Calculations on As1 B4 Ga2 Sb5 [Pmm2, No. 25] with GGA-PBEsol yield a polycrystalline shear wave velocity of 3.127 km s⁻¹ and a Debye temperature (elastic) of 378.1 K.
With HSE, we obtain for La3HfN2 [I4/mmm] a theoretical E_gap of 0.00 eV.
With SevenNet-0 (machine-learned potential), we obtain for Ge1 Li2 O4 Sn1 [Cm, No. 8] a mean atomic volume of 12.7 Å³ per atom.
With LDA, we obtain for Sc2 Sn4 Y1 [Immm, No. 71] (remark: doubtful: it includes the strain energy of another functional's geometry) a formation enthalpy of -0.56 eV/atom.
Calculations on Ag1 Bi1 O1 Se1 [P4/nmm, No. 129] with GGA-PBEsol yield a mean atomic volume of 18.5 Å³ per atom.
With HSE, we obtain for Ag2 Hg1 Se3 Si1 Te1 [Cm, No. 8] ((010) biaxial strain, ε = +1.5%) a theoretical direct band gap of 0.813 eV, an energy relative to the unstrained structure of 2.818 meV per atom and a direction-averaged in-plane stress σip (positive for tension) of 1.160 GPa.
Calculations on Cl6 Cs1 Hg1 In1 [P312, No. 149] with PET-OMat-S (machine-learned potential) (remark: without LO-TO splitting) yield a highest Γ-point phonon frequency of 246 1/cm.
Calculations on Au8Ag3 [C2/m] with EAM (force field) yield a GH of 31.96 GPa, an E_VRH of 89.70 GPa, a Poisson's ratio (Voigt–Reuss–Hill average) of 0.403, a polycrystalline longitudinal sound velocity of 3.397 km s⁻¹, a polycrystalline shear wave velocity of 1.368 km s⁻¹ and a Debye temperature (elastic) of 180.2 K.
With HSE, we obtain for Ba2 Ir1 O4 [I4/mmm, No. 139] a mean atomic volume of 15.1 Å³ per atom.
Calculations on Ge4 Pd3 Pt1 [Pm, No. 6] (under +3.38% shear between [100] and [010]) with r2SCAN+rVV10 yield a theoretical E_gap of 0.00 eV.
With GGA-PBEsol, we obtain for Co1 Cu8 [I4/mmm, No. 139] a formation enthalpy of 0.08 eV/atom.
Calculations on Al1 Ga1 Sb2 [Pmm2, No. 25] with TPSS (remark: doubtful: it includes the strain energy of another functional's geometry) yield an E_rel (reference: P-4m2 ordering, 22% unlike pairs) of 1.028 meV per atom.
Calculations on Cd3 Hg2 S6 Zn1 [P3m1, No. 156] with MACE-MPA-0 (machine-learned potential) (remark: without LO-TO splitting) yield a highest Γ-point phonon frequency of 291 1/cm.
With HSE06+D3(BJ), we obtain for C20H20F6O4PS12 [P-1] (+1.5% uniaxial strain along [010]) a theoretical E_gap of 0.00 eV.
With GGA-PBEsol, we obtain for NaCaScF6 [P3] a formation enthalpy of -3.68 eV/atom.
With GGA-PBEsol, we obtain for Cd3 Hg1 Te4 [Pc, No. 7] a formation enthalpy of -0.32 eV/atom.
Calculations on Bi5 S4 Sb1 Te5 [P3m1, No. 156] with r2SCAN+D3(BJ) yield an a of 4.211 angstrom, a c lattice constant of 29.70 angstrom, a mass per unit volume of 7.037 g/cc and a mean NN distance of 2.928 angstrom.
Calculations on C2H2N2S2 [Pbca, No. 61] with evGW0@r2SCAN yield a theoretical direct band gap of 5.457 eV.
With HSE06+D3(BJ), we obtain for Bi6 S2 Te7 [C2/m, No. 12] a theoretical E_gap of 0.80 eV.
Calculations on GST124 [R-3m, No. 166] ((0001)-plane biaxial strain: +4.5%, cell clamped out of plane) with r²SCAN yield a mean NN distance of 3.070 angstrom, a minimum distance from Sb to its nearest neighbors of 3.080 angstrom and a longest Sb bond length in the first coordination shell of 3.308 angstrom.
With M06-SX, we obtain for Nb2 S6 Sr1 [P-31m, No. 162] a strong-absorption onset (α = 10 μm⁻¹) of 2.199 eV, a R at 589 nm of 36.14 %, an index of refraction at 589 nm of 4.010, a 589 nm extinction coefficient of 0.135, an index of refraction at 193 nm of 1.611 and a 193 nm extinction coefficient of 2.026.
Calculations on Pt3 Ru1 [P4/nmm, No. 129] with PET-OMAD-S (machine-learned potential) yield a mean atomic volume of 14.6 Å³ per atom.
Calculations on Cd2 Mg2 Se5 Zn1 [Imm2, No. 44] with r²SCAN yield a mass per unit volume of 4.598 g/cc, a mean NN distance of 2.558 angstrom, an a of 4.209 angstrom, a b of 4.212 angstrom, a c lattice constant of 29.89 angstrom and a mean Se-site bond distance (CN = 4) of 2.583 angstrom.
With r²SCAN, we obtain for delafossite LaCuO2 [R-3m, No. 166] (remark: doubtful) an orientationally averaged effective hole mass (harmonic average) of 2.027 m0.
With GGA-PBEsol, we obtain for Au3 Ta2 [I4/mmm, No. 139] ([100] axis strained by +2%, remaining dimensions unchanged) a theoretical E_gap of 0.00 eV.
With GGA-PBEsol, we obtain for C1 N2 Zr3 [P-3m1, No. 164] a formation enthalpy of -1.53 eV/atom.
With PBEsol+DMFT, we obtain for VAu2 [Immm] (on the lattice of TaAu2) a largest local d moment surviving at long times in the paramagnet of 2.471 Bohr magnetons and a highest instantaneous on-site magnetic moment of the d electrons of 2.926 Bohr magnetons.
Calculations on Nb1 Pd12 Ti1 V2 [I4/mmm, No. 139] with GGA-PBEsol yield a mean atomic volume of 14.5 Å³ per atom.
With HSE, we obtain for TiAgB [P-3m1] a mean density of states in a window of roughly ±0.2 eV centred on EF of 0.285 states/eV per atom.
Calculations on Mn7 Pd9 [I4/mmm, No. 139] (at 9 GPa) with r²SCAN (remark: not the ground state) yield a net magnetic moment μ of 2.01 Bohr magnetons per atom.
Calculations on Mo3 W1 [P2/m, No. 10] ([001] axis strained by +1.5%, remaining dimensions unchanged) with r²SCAN yield a mean density of states in a window of roughly ±0.2 eV centred on EF of 0.531 states/eV per atom, an average electron speed at the Fermi level of 7.463 10⁵ m/s, an energy relative to the unstrained structure of 4.853 meV per atom and an axial stress under uniaxial loading (tensile positive) of 6.831 GPa.
With PET-OMat-S (machine-learned potential), we obtain for Ag1 Ni2 S4 [P2/m, No. 10] ((001) biaxial strain, ε = -1.6%) a mean atomic volume of 17.1 Å³ per atom.